Computed values

Ti incorporated on the In sublattice (site 2 of 5) in In$_{5}$GaAs$_{2}$Sb$_{4}$ in Cm (1 in every 15 substituted) was studied in AM05 (remark: doubtful: it includes the strain energy of another functional's geometry), where its energy of substitution equals 0.7 eV.
Cl substituting for O (site 3 of 3) in Ba4AgAuO6 in Cmcm (1 in 12) was studied in r²SCAN, where its energy of substitution equals 1.6 eV.
Cl incorporated on the Se sublattice in parkerite-type Rh$_{3}$Bi$_{2}$Se$_{2}$ (1 in every 8 substituted) was studied in PET-OMat-S (machine-learned potential), where its energy of substitution equals 0.2 eV.
Cl incorporated on the S sublattice (site 4 of 5) in ordered W$_{0.75}$Mo$_{0.25}$S$_{1.25}$Te$_{0.75}$ in Pm (1 in every 10 substituted) was studied in r²SCAN+D3(BJ)-ATM, where its energy of substitution equals 1.2 eV.
Pb incorporated on the Si sublattice in CaAl$_{2}$Si$_{2}$ in P6$_{3}$/mmc (1 in every 12 substituted) was studied in SOGGA (remark: doubtful: it includes the strain energy of another functional's geometry), where its energy of substitution equals 0.9 eV.
Within PET-OMAD-S (machine-learned potential), Si substituting for As in Y4AsSb3 in Cmmm (1 in 4) is found to have an energy of substitution of 1.9 eV.
Y incorporated on the Hf sublattice in Hf$_{2}$CSn in R-3m (1 in every 14 substituted) was studied in r²SCAN+D3(BJ)-ATM (remark: doubtful: it includes the strain energy of another functional's geometry), where its energy of substitution equals -0.1 eV.
Within OFR2, La incorporated on the Nb sublattice in cubic perovskite BaNbO$_{3}$ in Pm-3m (1 in every 7 substituted) (remark: doubtful: it includes the strain energy of another functional's geometry) is found to have an energy of substitution of -0.5 eV.
Zn incorporated on the Cu sublattice in Au$_{2}$CuAlTe$_{4}$ in I-42m (1 in every 4 substituted) was studied in r²SCAN, where its energy of substitution equals -0.7 eV.
Within PET-OMat-S (machine-learned potential), V substituting for Cu in Cu2ZnSnSe4 in I-42m (1 in 8) is found to have an energy of substitution of 0.5 eV.
Within r²SCAN+rVV10, W substituting for Ag (site 2 of 2) in Ag3AsS4 in Pmn21 (1 in 12) (remark: doubtful: it includes the strain energy of another functional's geometry) is found to have an energy of substitution of -0.3 eV.
Within r²SCAN+D3(BJ), Bi incorporated on the Se sublattice (site 3 of 6) in ordered In$_{0.625}$Ga$_{0.375}$Te$_{0.25}$Se$_{0.75}$ in P1 (1 in every 12 substituted) is found to have an energy of substitution of 2.2 eV.
Within PET-OMAD-S (machine-learned potential), Ag incorporated on the Ir sublattice in SrIr$_{2}$Ge$_{2}$ in I4/mmm (1 in every 10 substituted) is found to have an energy of substitution of 1.3 eV.
In substituting for Au in Sc2AuAg3 in P4mm (1 in 4) was studied in vdW-DF3-opt2 (remark: doubtful: it includes the strain energy of another functional's geometry), where its energy of substitution equals 0.9 eV.
Within r²SCAN, Al substituting for Sn in YRh2Sn in I4/mmm (1 in 8) is found to have an energy of substitution of -0.3 eV.
Nb incorporated on the Ta sublattice (11-fold site) in TaRuB in Pmma (1 in every 12 substituted) was studied in PET-OMat-S (machine-learned potential), where its energy of substitution equals 0.2 eV.